Computed values

With DFT-r2SCAN, we obtain for Fe1 P1 Te1(0 0 1) (space group P2$_{1}$/c) (film 8.2 angstroms in thickness) a vacuum work function of 4.73 eV. Calculations on Co1 Ta2(1 0 0) (space group I4/mcm) (film 12.1 angstroms in thickness) with DFT-PBEsol yield a vacuum work function of 3.78 eV. Calculations on a (010) film of ScTiGe4 (about 9 Å thick (on the ordered crystal's own axes), with La for the outermost Sc) with DFT-r2SCAN (remark: doubtful) yield a vacuum work function of 3.75 eV. With TM, we obtain for Pd7 Pt2(11$\bar{2}$0) (space group P$\bar{3}$1m) (film 9.5 angstroms in thickness) a vacuum work function of 5.08 eV. Calculations on Al2 La3 Mg1(1 1 0) (space group P4/mmm) (film 5.3 angstroms in thickness) with mBEEF yield a vacuum work function of 2.61 eV. With WC, we obtain for In1 Sn1 Zn1(1 1 0) (space group F$\bar{4}$3m) (film 18.6 angstroms in thickness) a vacuum work function of 4.15 eV. With DFT-HSE06, we obtain for Ag1 Hf1 Sc1(0 1 0) (space group Pnma) (film 9.5 angstroms in thickness) a vacuum work function of 3.40 eV. With HISS, we obtain for C1 Hf1 Nb1 S1(11$\bar{2}$0) (space group P$\bar{6}$m2) (film 8.3 angstroms in thickness) a vacuum work function of 3.67 eV. Calculations on Al1 Ca1 Ga2 Mg1(1 0 0) (space group I$\bar{4}$m2) (film 6.4 angstroms in thickness) with r2SCAN+rVV10 yield a vacuum work function of 3.97 eV. Calculations on Ag2 Cu1 In4(0 0 1) (space group C2/m) (film 16.2 angstroms in thickness) with DFT-HSE06 yield a vacuum work function of 4.04 eV. With vdW-DF2, we obtain for Ru1 V7(1 0 0) (space group I4/mmm) (film 8.4 angstroms in thickness) a vacuum work function of 4.87 eV. Calculations on ordered Hf$_{0.5}$Zr$_{0.5}$Zn$_{2}$(1 0 0) (space group Immm) (film 6.4 angstroms in thickness) with DFT-PBEsol yield a vacuum work function of 4.49 eV. With DFT-r2SCAN, we obtain for Al4 Cu1 Pd1 Sc2(0 1 0) (space group Amm2) (film 10.3 angstroms in thickness) a vacuum work function of 4.28 eV. With HSE06+D3(BJ), we obtain for a sheet of TaW2S4Se2 (space group Cm) (2 layers) (remark: doubtful) a vacuum work function of 5.56 eV. Calculations on a (001)-cut slab of Cu2 Ni1 Ti1 (~10 Å slab cut parallel to {001} of the tetragonal parent structure, with Al occupying the outermost Cu sites) with vdW-DF-cx yield a vacuum work function of 3.14 eV. With DFT-r2SCAN, we obtain for the (110) surface of WCr (space group Pm-3m) (10.6 Å film) a vacuum work function of 4.86 eV. With N12, we obtain for the (100) surface of CuAl11 (space group C2/m) (7.2 Å film) a vacuum work function of 3.74 eV. With DFT-r2SCAN, we obtain for Ru5 Ta4 Zn1(1 1 0) (space group P4/mmm) (film 4.5 angstroms in thickness) a vacuum work function of 4.56 eV. Calculations on the (100) surface of ScSbTe (space group I4/mmm) (8.3 Å film) with WC yield a vacuum work function of 4.25 eV. Calculations on As1 Nb1 O1 Y1(1 0 0) (space group P4/nmm) (film 3.9 angstroms in thickness) with DFT-PBEsol yield a vacuum work function of 4.27 eV. Calculations on Ga2 Nb1 Ta2(1 0 0) (space group P4/mbm) (film 10.3 angstroms in thickness) with DFT (LDA) yield a vacuum work function of 4.63 eV. Calculations on Al1 Ga1 Pd1(1 0 0) (space group I4mm) (film 8.3 angstroms in thickness) with r2SCAN+D3(BJ)-ATM yield a vacuum work function of 4.70 eV. Calculations on the (100) surface of TaPt2Ni (space group Pmmn) (6.6 Å film) with DFT-HSE06 (remark: doubtful) yield a vacuum work function of 4.99 eV. Calculations on Cu4 Ga2 Sc1 Zr1(11$\bar{2}$0) (space group P$\bar{6}$m2) (film 4.2 angstroms in thickness) with DFT-PBEsol yield a vacuum work function of 4.26 eV. Calculations on the (100) surface of Ni3Sn2Sb (space group Cmcm) (5.9 Å film) with DFT (LDA) yield a vacuum work function of 4.62 eV. Calculations on Ge1 V1 Zr1(0 0 1) (space group I4/mmm) (film 21.6 angstroms in thickness) with PBEsol+SOC yield a vacuum work function of 3.16 eV. With DFT-PBEsol, we obtain for a (11$\bar{2}$0)-cut slab of Al2 Ge2 La1 (about 8 Å thick, with strontium in place of the outermost lanthanum) a vacuum work function of 3.39 eV. With DFT-HSE06, we obtain for the (110) surface of Mn2GaGe (space group I4mm) (5.7 Å film) a vacuum work function of 4.11 eV. Calculations on Ba1 O2 Y2(1 0 0) (space group I4/mmm) (film 7.9 angstroms in thickness) with v2-sregTM yield a vacuum work function of 2.46 eV. With BEEF-vdW, we obtain for Ag1 Cu5(1 1 0) (space group Amm2) (film 6.7 angstroms in thickness) a vacuum work function of 4.47 eV. Calculations on a (100)-cut slab of Rh2 Zr1 (about 11 Å thick, with arsenic in place of the outermost rhodium) with DFT-HSE06 yield a vacuum work function of 4.03 eV. Calculations on the (100) surface of Nb6VPd (space group I4/mmm) (9.1 Å film) with optB88-vdW yield a vacuum work function of 4.59 eV.